crystal, symmetry, case, functional, remark, result
LaY2RhPd2Sn3, Amm2, "(010) surface, 6.5 Å film", AM05, -, work function 2.78 eV
K2NiF4-type C2S, I4/mmm, -, r²SCAN+D3(BJ), -, calculated widest gap near the Fermi level 4.938 eV; calculated gap between filled and empty levels 4.938 eV
Cr2TeO6 (001), P42/mnm, 13.7-Å-thick slab, HSE, -, surface energy 2.08 J/m2
MnAu5Cu, P4/mmm, -, r²SCAN, doubtful, spin polarisation near the Fermi level -10.46 %
PtPd2Ge4 (11-20), R-3m, 7.9-Å-thick slab, HSE, doubtful: it includes the strain energy of another functional's geometry, surface energy 1.01 J/m2
hexagonal BTO, P63/mmc, "substitutional W impurity at the Ti site (site 1 of 2), substituted fraction x = 1/6", r²SCAN, -, lattice constant a 5.742 Å; lattice constant c 13.99 Å; mean distance from the doped site to its 6 nearest neighbours 1.969 Å; change in volume per atom 0.801 %
Cu2C3S3, P-1, "Ge substituting for C (site 3 of 3), 1 in 12", r²SCAN+rVV10, "doubtful: the average over energy may be far from the value at the Fermi level itself, and can even change the other way", density of states within about 0.4 eV of the Fermi level 0.217 states/eV per atom
ZrPd6Ga, P4/mmm, "substitutional Ag impurity at the Pd site (next to 2 Ga, 8 Pd and 2 Zr), substituted fraction x = 1/24", r²SCAN, -, lattice constant a 3.966 Å; lattice constant c 7.840 Å; mean distance from the doped site to its 12 nearest neighbours 2.823 Å; change in volume per atom 0.464 %
Nb4Pt5Ge5, P1, "neutral Nb vacancy, 28 atoms per supercell", r²SCAN+rVV10, -, calculated widest gap near the Fermi level 0.275 eV; calculated gap between filled and empty levels 0.000 eV
ZrV2Te6, -, "substitutional P impurity at the Te site (next to 2 V and 1 Zr) in a sheet, substituted fraction x = 1/18", HSE, doubtful: it includes the strain energy of another functional's geometry, substitution energy 1.11 eV
K2CuVSe4, Fddd, "(100) surface, 5.5 Å film", LDA, -, largest spin moment on one atom 2.612 μB
Ga6Te5Se, -, "substitutional Hg impurity at the Ga site (site 2 of 6) in a sheet, substituted fraction x = 1/18", r²SCAN, doubtful, ionization energy 5.22 eV
Cd3ZnSTe3, R3m, -, MACE-MPA-0 (machine-learned potential), without LO-TO splitting, top optical phonon 249 cm-1
UCuAs2, P4/nmm, "substitutional Ag impurity at the Cu site, substituted fraction x = 1/8", HSE, -, density of states within about 0.4 eV of the Fermi level 0.321 states/eV per atom; spin polarisation near the Fermi level 48.65 %; net spin moment of the cell 18.18 μB; largest spin moment on one atom 2.150 μB
TaW2Mo, Imm2, -, r²SCAN+SOC, -, density of states within about 0.2 eV of the Fermi level 0.356 states/eV per atom; mean Fermi velocity 7.567 10⁵ m/s
MnHgSe2, P63/mmc, "neutral Se vacancy, 32-atom cell, chemical potentials of the pure elements", GGA-PBEsol, -, defect formation energy 1.92 eV
CrTi2Ge2, P4/mbm, -, HSE, -, density of states within about 0.4 eV of the Fermi level 0.318 states/eV per atom
Ga2BN3, Imm2, "neutral N vacancy (next to 1 B), 30-atom cell", HSE, -, calculated widest gap near the Fermi level 2.309 eV; calculated gap between filled and empty levels 0.916 eV; net spin moment of the cell 1 μB; largest spin moment on one atom 0.225 μB
Co4Pt5Ni4, I4/m, -, r²SCAN, -, energy of formation -0.09 eV/atom
Ta2WN3, P-6m2, "neutral N vacancy (next to 3 Ta and 3 W), 24-atom cell, chemical potentials of the pure elements", r²SCAN+SOC, doubtful: it includes the strain energy of another functional's geometry, defect formation energy 2.11 eV
AgAl, Pmmn, "neutral Al vacancy, 32-atom cell", r²SCAN, -, density of states within about 0.4 eV of the Fermi level 0.255 states/eV per atom
Ta2NbV3N6, P-6, "neutral N vacancy, 36-atom cell, from the pure elements", HSE, doubtful: it includes the strain energy of another functional's geometry, defect formation energy 3.55 eV
HfPd4Al3, R-3m, -, r²SCAN, -, calculated band gap 0.00 eV
beta-lead(IV) oxide, P42/mnm, "substitutional Sc impurity at the Pb site, substituted fraction x = 1/8", r²SCAN, -, calculated gap between filled and empty levels 0.000 eV